DFT results

PW91 predicts that rhombohedral Bi2FeAlO6 (No. 146) (remark: doubtful) has an electron band mass of 6.87 mₑ.
SevenNet-0 (machine-learned potential) gives monoclinic PdNi3Ag2Sn2 (No. 6) (+0.75% biaxial strain in the (010) plane) a strain energy of 0.580 meV/atom and a mean in-plane stress (negative in compression) of 0.779 GPa.
GGA-PBEsol predicts that orthorhombic Ti2TaNi2PdGe3 (No. 38) (-1.5% biaxial strain in the (001) plane) has a strain energy of 6.370 meV/atom and a mean in-plane stress (negative in compression) of -4.739 GPa.
Stillinger-Weber (force field) gives a two-dimensional (2D) nanosheet of WSeTe (+4.5% biaxial strain in its plane) a strain energy of 49.31 meV/atom and a mean normal membrane stress (tension positive) of 4.752 N/m.
GGA-PBEsol gives rhombohedral Ga2Al2AsSb3 (No. 160) a modulus of rigidity (Hill average) of 27.72 GPa, a Young's modulus E in the Hill approximation of 71.24 GPa, a C11 of 93.66 GPa, a C12 of 40.85 GPa, a C13 of 29.44 GPa and a C33 of 110.0 GPa.
GGA-PBEsol gives Zr2NbN3 (Cmcm) (remark: doubtful: it includes the strain energy of another functional's geometry) an E_form of -1.70 eV atom⁻¹.
GGA-PBE gives PbSi3C2Ge2 (P3m1) (at 4 GPa) a V/N of 15.9 Å^3/atom.
PET-OMat-S (machine-learned potential) gives ScGaO3 (P63/mmc) a V/N of 11.4 Å^3/atom.